| compound | system | method | remark | ⁶⁹Ga isotropic HFC constant [MHz] | smallest-magnitude principal value of the ⁶⁹Ga hyperfine tensor [MHz] | ⁶⁹Ga hyperfine coupling Ayy (intermediate-magnitude principal value) [MHz] | largest-magnitude principal value of the ⁶⁹Ga hyperfine tensor [MHz] |
|---|---|---|---|---|---|---|---|
| amorphous Ga2O3 | Ga atom (neighbours O at 1.87, 1.88, 1.93, 1.94 and 2.11 Å; nearest metal Ga at 2.85 Å; 3.89 Å from the defect) at an O vacancy holding one H (charge 0; as H on metal; the missing O was bonded to 3 Ga; nearest metals Ga at 1.6 Å, Ga at 1.8 Å, Ga at 2.3 Å, Ga at 3.3 Å and Ga at 3.7 Å) | r²SCAN | not checked against measurements; a learned potential made the glass; this method's Ga and In couplings were 30 to 70% too small in two measured radicals; the isotropic part lacks core polarization; this form is never the stable one in HSE06 | 61.8 | 59.9 | 60.2 | 65.2 |